Simulation summary

| Crystal | Space group | Functional | Magnetic moment per atom [μB/atom] |
|---|---|---|---|
| Al9La5Ni6 | R-3m | DFT (PBE) | 0.00 |